HSE run on Br5 Cl2 Cs3 Ge2 (I4/mmm, tetragonal) finished: theoretical band gap = 1.41 eV
r2SCAN+rVV10 run on CH₇CuN₉ (C2/c, monoclinic) finished: theoretical band gap = 1.15 eV
HSE run on Eu1 Ge2 Ir2 (I4/mmm, tetragonal) finished: theoretical band gap = 0.00 eV
HSE run on Au1 Cs1 Se1 (Cmcm, orthorhombic) finished: theoretical band gap = 2.58 eV